La3Au3Zn8 (space group C2/m) by DFT-r2SCAN → R at λ = 450 nm 60 %, R at λ = 550 nm 63 %, R at λ = 633 nm 62 %, R at λ = 650 nm 62 %
Ta3ReRu (space group P4/mmm) by DFT-r2SCAN → R at λ = 450 nm 55 %, R at λ = 550 nm 55 %, R at λ = 633 nm 58 %, R at λ = 650 nm 58 %
BaPd6As2 (space group P4/mmm) by DFT-r2SCAN → R at λ = 450 nm 55 %, R at λ = 550 nm 62 %, R at λ = 633 nm 60 %, R at λ = 650 nm 60 %
MnCrS4 (space group P2/m) by r2SCAN+rVV10 → R at λ = 450 nm 39 %, R at λ = 550 nm 34 %, R at λ = 633 nm 32 %, R at λ = 650 nm 32 %
Sr2PdCu3Ga4 (space group P-4m2) by DFT-r2SCAN → R at λ = 450 nm 64 %, R at λ = 550 nm 74 %, R at λ = 633 nm 77 %, R at λ = 650 nm 77 %
AcOsSi2 (space group P21/m) by DFT-r2SCAN → R at λ = 450 nm 43 %, R at λ = 550 nm 44 %, R at λ = 633 nm 45 %, R at λ = 650 nm 45 %
Ca2Au5Zn5 (space group Pmmm) by DFT-r2SCAN → R at λ = 450 nm 62 %, R at λ = 550 nm 72 %, R at λ = 633 nm 77 %, R at λ = 650 nm 77 %
Ba2MgAu4In3 (space group P-4m2) by DFT-r2SCAN → R at λ = 450 nm 61 %, R at λ = 550 nm 66 %, R at λ = 633 nm 63 %, R at λ = 650 nm 64 %
YCoGe2 (space group Immm) by DFT-r2SCAN → R at λ = 450 nm 45 %, R at λ = 550 nm 46 %, R at λ = 633 nm 45 %, R at λ = 650 nm 45 %
Ba2GaBiSb (space group Pmmn) by r2SCAN+rVV10 → R at λ = 450 nm 34 %, R at λ = 550 nm 34 %, R at λ = 633 nm 37 %, R at λ = 650 nm 37 %
Ta2RhAu (space group P4/mmm) by DFT-r2SCAN → R at λ = 450 nm 52 %, R at λ = 550 nm 61 %, R at λ = 633 nm 60 %, R at λ = 650 nm 60 %
Ti2IrAl (space group F-43m) by DFT-r2SCAN → R at λ = 450 nm 51 %, R at λ = 550 nm 60 %, R at λ = 633 nm 56 %, R at λ = 650 nm 56 %